Calculated properties

According to r2SCAN+rVV10, Ga2TeS2 in I4_1md, No. 109 (at a temperature of 600 K) has a median mean free path (MFP) of heat-conducting phonons of 77 nm, a median group velocity vg of the heat carriers of 2.0 km/s and a median phonon scattering time for heat-carrying modes of 29 ps.

At the DFT (r2SCAN) level, NbAu2 in P6/mmm (at 600 K) (remark: These force constants put the top of the spectrum at 198 cm⁻¹, where frozen waves give 189, so the fit is doubtful) shows a median mean free path (MFP) of heat-conducting phonons of 8.7 nm, a median group velocity vg of the heat carriers of 2.5 km/s and a median phonon scattering time for heat-carrying modes of 3.3 ps.

At the r2SCAN+U level, Ca2MnWO6 in R3, No. 146 (at a temperature of 300 K) shows a median mean free path (MFP) of heat-conducting phonons of 27 nm, a median group velocity vg of the heat carriers of 3.0 km/s and a median phonon scattering time for heat-carrying modes of 8.5 ps.

At the r2SCAN+rVV10 level, ZrSe2S in P2_1/m, No. 11 (at a temperature of 600 K) shows a median mean free path (MFP) of heat-conducting phonons of 29 nm, a median group velocity vg of the heat carriers of 2.3 km/s and a median phonon scattering time for heat-carrying modes of 11 ps.

According to r2SCAN+rVV10, Ga7Te10 in R32 (at 300 K) has a median mean free path (MFP) of heat-conducting phonons of 90 nm, a median group velocity vg of the heat carriers of 1.6 km/s and a median phonon scattering time for heat-carrying modes of 57 ps.

At the DFT (r2SCAN) level, TlSc3(BO3)4 in R32 (at 600 K) shows a median mean free path (MFP) of heat-conducting phonons of 2.9 nm, a median group velocity vg of the heat carriers of 2.8 km/s and a median phonon scattering time for heat-carrying modes of 1.1 ps.

According to r2SCAN+rVV10, Sr2CaP2 in Cmc2_1, No. 36 (at a temperature of 300 K) has a median mean free path (MFP) of heat-conducting phonons of 41 nm, a median group velocity vg of the heat carriers of 2.5 km/s and a median phonon scattering time for heat-carrying modes of 13 ps.

According to DFT (r2SCAN), Ba3Ge6O9N4 in P3, No. 143 (at a temperature of 600 K) has a median mean free path (MFP) of heat-conducting phonons of 12 nm, a median group velocity vg of the heat carriers of 2.4 km/s and a median phonon scattering time for heat-carrying modes of 3.9 ps.

According to DFT (r2SCAN), NaC2O2 in P2_1/c, No. 14 (at a temperature of 300 K) has a median mean free path (MFP) of heat-conducting phonons of 6.9 nm, a median group velocity vg of the heat carriers of 2.6 km/s and a median phonon scattering time for heat-carrying modes of 2.7 ps.

At the DFT (r2SCAN) level, Nd3GaO6 in Cmc2_1, No. 36 (at a temperature of 600 K) shows a median mean free path (MFP) of heat-conducting phonons of 29 nm, a median group velocity vg of the heat carriers of 2.7 km/s and a median phonon scattering time for heat-carrying modes of 7.6 ps.

According to DFT (r2SCAN), Cu3VSe2S2 in Cmm2 (at 600 K) has a median mean free path (MFP) of heat-conducting phonons of 50 nm, a median group velocity vg of the heat carriers of 2.1 km/s and a median phonon scattering time for heat-carrying modes of 20 ps.

At the DFT (r2SCAN) level, Ca2GaGeN in P2_1/m, No. 11 (at a temperature of 600 K) shows a median mean free path (MFP) of heat-conducting phonons of 20 nm, a median group velocity vg of the heat carriers of 2.9 km/s and a median phonon scattering time for heat-carrying modes of 6.0 ps.